{"formula": "antifluorite Li2O", "case": "(311) facet, film thickness 18.0 Å", "xc": "HISS", "EA [eV]": 1.08}
{"formula": "LiVSe2", "sg": "R3m", "case": "(11-20) surface, 13.4 Å film", "xc": "GGA-PBEsol", "EA [eV]": 4.26}
{"formula": "SiBiTe3", "case": "isolated sheet", "xc": "sX-LDA", "EA [eV]": 4.21}
{"formula": "Cd3O2Cl2", "sg": "P21/c", "case": "(001) facet, film thickness 6.0 Å", "xc": "EV93", "EA [eV]": 4.09}
{"formula": "SrGeF", "case": "(11-20) slab, ~8 Å thick, indexed on the ordered crystal's axes, outermost Ge replaced by Sn", "xc": "GGA-PBEsol", "EA [eV]": 3.27}
{"formula": "InGaS2", "sg": "C2/c", "case": "(001) surface, 11.9 Å film", "xc": "MGGAC", "EA [eV]": 3.67}
{"formula": "AgInHfS3", "sg": "Cmcm", "case": "(010) facet, film thickness 7.5 Å", "xc": "rMS-RPBEl", "EA [eV]": 3.86}
{"formula": "SrSn2Se3", "sg": "Pmc21", "case": "(010) surface, 11.0 Å film", "xc": "HSE", "EA [eV]": 3.56}
{"formula": "scheelite-type GdVO4", "case": "(001) facet, film thickness 11.3 Å", "xc": "GGA-PBEsol", "EA [eV]": 4.42}
{"formula": "YSiTe3", "sg": "P-31m", "case": "isolated sheet, 1-layer-thick film", "xc": "optB88-vdW", "EA [eV]": 4.77}
{"formula": "LaZrSbO6", "sg": "P312", "case": "(11-20) surface, 5.4 Å film", "xc": "r2SCAN+D3(BJ)-ATM", "EA [eV]": 3.64}
{"formula": "AgZnGaTe3", "sg": "Cm", "case": "(010) facet, film thickness 4.3 Å", "xc": "GGA-PBEsol", "EA [eV]": 3.46}